AlMe2Cl adsorbed on amorphous SiO2 with 2.1 OSiMe3 and 2.1 OH per nm² (coverage 0.69 × 10¹⁴ cm⁻², molecular state) was studied in r2SCAN+rVV10 (remark: not checked against measurements; distant slab atoms move, so it may depend on the cell's size; one small patch, and a learned potential made the glass; counts from the monomer, though the vapour can be largely dimers; the surface is metastable, as it has a lower form), where its adsorption energy (negative if bound) equals -1.36 eV.
Within scalar-relativistic r2SCAN, an isolated pair of neutral Ga and Rh atoms (lowest electronic state found, classical scattering by the repulsive part of the potential, Rh striking Ga at rest, by laboratory energy) (remark: not checked against measurements) is found to have a nuclear stopping cross section (at 248 eV) of 506 eV Å², a nuclear stopping cross section (at 743 eV) of 966 eV Å², a nuclear stopping cross section (at 2476 eV) of 1750 eV Å² and a nuclear stopping cross section (at 7428 eV) of 2850 eV Å².